DFT results

When a P–vacancy defect pair (P(Ge)–V(Ge)) in diamond-cubic germanium (ground-state configuration in each charge state) is calculated with HSE06 (remark: the spin is unsure), the transition level above the valence band top at a hydrostatic volume change of -1.5% (-1/-2) is 0.442 eV, the transition level above the valence band top at a hydrostatic volume change of +1.5% (-1/-2) is 0.451 eV, the transition level above the valence band top at -2% biaxial strain in the (001) plane in the most favourable orientation (-1/-2) is 0.271 eV, the transition level above the valence band top at +2% biaxial strain in the (001) plane in the most favourable orientation (-1/-2) is 0.231 eV, the transition level above the valence band top at -1% strain under uniaxial stress along [110] in the most favourable orientation (-1/-2) is 0.335 eV and the transition level above the valence band top at +1% strain under uniaxial stress along [110] in the most favourable orientation (-1/-2) is 0.405 eV.
When [Sn(HSO4)(H2O)4]⁺ = [Sn(SO4)(H2O)3] + H2O + H⁺ (aqueous) (ligand, in any protonation state: sulfate) is calculated with PBE0-D3(BJ)/SMD//B3LYP-D4 with no outer waters and a literature proton hydration energy (remark: the same calculation in ωB97M-V/SMD missed its lab check; the method's mean absolute error on like measurements is 4.1 log units), the pKa at 25 °C is -5.8.
When an ordered monolayer of the carboxylic acid C9H18O2 (R-COOH → RCOO* + H*, R = octyl, H* on a surface anion) on clean rutile GeO2(110) (3.74 molecules/nm², 2 per cell) is calculated with rev-vdW-DF2 (remark: sensitive to the slab's thickness), the number of gauche bonds in the tails is 0 per cell, the mean number of bonds to the surface is 1.5 per molecule and the mean bond length from the molecule's O to the surface's Ge is 2.01 Å.
When a free-standing (011) slab of nonpolar orthorhombic (Pbcn) HfO2 with 8 cation layers (orientation given for a 4.9 × 5.7 × 5.2 Å bulk cell, each surface carrying 3 adsorbed H2O per 38 Å²) is calculated with PBEsol on r²SCAN+rVV10 geometries (remark: not checked against measurements; sensitive to the arrangement of H), the magnitude of the difference between its faces' vacuum levels is 0.01 eV.
When B on Se's site in zinc-blende ZnSe (space group F-43m) is calculated with r²SCAN with HSE06 band edges (remark: the host's gap may be too narrow), the transition level above valence band (+3/0) is 0.63 eV and the transition level below conduction band (+3/0) is 1.79 eV.
When the etch step (*O)3Si(OH) + HF(g) + HF(g) → (*O)2SiF(OH) + *OH + HF(g) (HF breaking the Si-O back bond, with a second HF as the proton's relay) on amorphous SiO2 with 2.1 OSiMe3 and 2.1 OH per nm² (at the Si that starts bonded to O at 1.60, O at 1.61, O at 1.62 and O at 1.65 Å, whose 1.60 Å bond breaks, 1.45 nm² cell) is calculated with HSE06-D3(BJ)//r²SCAN+rVV10 with a ωB97M-V cluster correction (remark: r2SCAN+rVV10 missed its lab check on barriers; a better way to the gas may need less; a higher saddle may lie on the way; one patch of a glass that a learned potential made; one site of one small amorphous model), the overall barrier (largest rise from any state to a later one, desorption included) is 1.52 eV.
We ran rev-vdW-DF2//r²SCAN+rVV10 on SiH2Cl2 on fluorinated m-ZrO2(001) (7.5 bridging F/nm²) (not dissociated, surface concentration 0.93E14 cm-2) (remark: not checked against measurements; at best metastable, as a reacted form is lower in r2SCAN+rVV10) and found that its adsorption energy (negative if bound) is -0.56 eV.
When a Zn atom (bonded to 5 O at 2.03 to 2.12 Å) in amorphous In-Ga-Zn-O (In:Ga:Zn = 5:1:3) (pristine, quenched model 5) is calculated with LAK on r²SCAN geometries (remark: such values missed their lab check; a learned potential made the glass), the quadrupole coupling C_Q of ⁶⁷Zn is 16.7 MHz.